At the r²SCAN level, a neutral Mn vacancy (VMn) in CaIrO3-type MnGeO3 (30-atom simulation cell) (remark: not the ground state; doubtful: two programs disagree under PBEsol) shows a total spin moment ms of the cell of 23 μB.